| crystal | symmetry | system | functional | remark | calculated VBM–CBM gap [eV] |
|---|---|---|---|---|---|
| CoPtSi2 | P21 | (001) surface, 9.4 Å film | r²SCAN | - | 0.00 |
| PtLa2Si2 | C2/m | - | HSE03 | - | 0.00 |
| NiSc2Mg(1 1 0) slab | P4/mmm | film thickness 4.5 Å | PBEsol+DMFT | - | 0.00 |
| Ba2HfSe4 | I4/mmm | (100) surface, 12.8 Å film | LDA | - | 0.66 |
| InZnHf2 | - | (110) film, ~8 Å thick, outermost In replaced by Ga | v2-sregTM | - | 0.00 |
| Al3Ag(1 0 0) slab | P4/nmm | film thickness 10.1 Å | r2SCAN+D4 | - | 0.00 |
| Sb6S2Te7 | C2/m | (110) surface, 8.2 Å film | r²SCAN | - | 0.61 |
| CrSeI | P21/m | sheet, 1 layer | HSE12s | - | 1.62 |
| IrYSi3(1 0 0) slab | I4mm | film thickness 6.2 Å | HSE12s | - | 0.00 |
| Ga2Ni2Sr | Fddd | - | r²SCAN | - | 0.00 |
| Cd2GeSiP4 | I-4 | - | GW (G0W0@HSE06) | - | 2.22 |
| BiPdCa | Pnma | - | BEEF-vdW | - | 0.00 |
| scheelite-type sodium rhenate(VII) | - | (0 0 1) facet, film thickness 8.7 Å | r²SCAN | - | 3.87 |
| CsNiCl3-type rubidium cobalt trichloride(11-20) slab | - | film thickness 6.9 Å | r2SCAN+rVV10 | doubtful: the run may have ended in a false, metastable or unconverged electronic or spin state | 0.93 |
| TiScSi(0 0 1) slab | P4/nmm | film thickness 7.2 Å | HSE06 | - | 0.00 |
| V2Ga2O7(1 1 0) slab | C2/m | film thickness 14.6 Å | HSE06 | - | 0.91 |
| CaCsSbCl6(11-20) slab | P312 | film thickness 3.5 Å | HSE06 | - | 3.37 |
| In2CaGe2(11-20) slab | P-3m1 | film thickness 6.6 Å | optB88-vdW | - | 0.00 |
| Nb2Mg2O7(1 1 0) slab | C2/m | film thickness 10.4 Å | HSEsol | - | 4.78 |
| Al3Rh(11-20) slab | P6_3/mmc | film thickness 10.6 Å | HSE06 | - | 0.00 |
| PdSeICl | P-1 | sheet, 1 layer | SCAN+rVV10 | - | 1.33 |
| Cu4Sc3Si2(10-10) slab | P-62m | film thickness 5.5 Å | vdW-DF2 | - | 0.00 |
| Rb2PBr5(1 0 0) slab | I4mm | film thickness 7.7 Å | HSE06 | - | 3.62 |
| BaTaSbO6 | P312 | - | HSE06 | - | 4.47 |